{"compound": "V2InC", "space_group": "P6_3/mmc, no. 194", "method": "r²SCAN", "bulk modulus [GPa]": 166}
{"compound": "CdI2-type SiS2 (0001)", "space_group": "P-3m1, no. 164", "method": "rev-vdW-DF2", "surface energy [J/m²]": 0.16}
{"compound": "W4Mo5", "space_group": "I4/mmm, no. 139", "method": "r²SCAN", "net moment [μB per atom]": 0.00}
{"compound": "V3GeC2", "space_group": "P6_3/mmc, no. 194", "method": "r²SCAN", "shear modulus [GPa]": 122, "Young's modulus [GPa]": 304}
{"compound": "Sm2Mo2C3", "space_group": "C2/m, no. 12", "method": "r²SCAN", "bulk modulus [GPa]": 157}
{"compound": "Li2CaGeO4", "space_group": "I-42m, no. 121", "method": "r²SCAN", "bulk modulus [GPa]": 93}
{"compound": "2H-SiC", "space_group": "P63mc", "method": "an optimally tuned hybrid", "calculated band gap [eV]": 3.48, "experimental value": "band gap = 3.3 eV (2H, indirect)"}
{"compound": "MgSnO3", "space_group": "R3c, no. 161", "method": "r²SCAN", "electronic permittivity by r2SCAN": 3.73}
{"compound": "MgHfIr2", "space_group": "Fm-3m", "method": "r²SCAN", "net moment [μB per atom]": 0.00}
{"compound": "wurtzite ZnSe", "space_group": "P63mc", "system": "(11-20) surface", "method": "the study of adsorption in HSE06+D4 (starting from r2SCAN's structures)", "adsorption energy of CO by HSE06+D4 [eV]": -0.36}
{"compound": "BiAlSe3", "space_group": "Ama2", "method": "HSE06+D3", "calculated band gap [eV]": 2.15}
{"compound": "ThPt2Zn4", "space_group": "P42/mnm", "system": "(310) surface", "method": "r²SCAN", "surface energy [J/m²]": 1.36}
{"compound": "NbPdTe2", "space_group": "P2_1/c, no. 14", "method": "r2SCAN+rVV10", "barrier to sliding [meV/Å²]": 5.31, "barrier to sliding, at the harder gap if there are two [meV/Å²]": 5.31}
{"compound": "CsYHgSe3", "space_group": "Cmcm, no. 63", "method": "HSE06+D3", "net moment [μB per atom]": 0.00}
{"compound": "BaZr(BO3)2", "space_group": "R-3c", "method": "r²SCAN", "energy of formation [eV per atom]": -3.18}
{"compound": "PdPt3 (111)", "space_group": "I4/mmm, no. 139", "method": "r²SCAN", "work function [eV]": 5.29}
{"compound": "LiZnSb (10-10)", "space_group": "P6_3mc, no. 186", "method": "r2SCAN+rVV10", "remark": "perhaps lowered by a distortion", "surface energy [J/m²]": 0.65}
{"compound": "Pb2ZrTiO6 (001)", "space_group": "I4mm, no. 107", "method": "r²SCAN", "surface energy [J/m²]": 0.75}
{"compound": "BiIrS", "space_group": "P213", "method": "r²SCAN", "energy of formation [eV per atom]": -0.34}
{"compound": "Hf2TiN2", "space_group": "Immm, no. 71", "method": "r²SCAN", "shear modulus [GPa]": 79, "Young's modulus [GPa]": 211}
{"compound": "Ag2CdSiTe3S", "space_group": "Cm, no. 8", "method": "r2SCAN+rVV10", "volume [Å³ per atom]": 28.4}
{"compound": "Hf2TiC3", "space_group": "P-3m1, no. 164", "system": "N(i) defect", "method": "r²SCAN", "change of the cell's net moment with one N atom added [μB]": 0.00}
{"compound": "NaBaNb2O6", "space_group": "P4/mmm", "method": "r²SCAN", "density [g/cm³]": 5.61, "energy above competing phases [meV/atom]": 0, "cohesive energy [eV/atom]": 6.23, "states at Fermi level [per eV per atom]": 0.18}
{"compound": "CdSnN2", "space_group": "Pmc21", "method": "r²SCAN", "bulk modulus [GPa]": 132}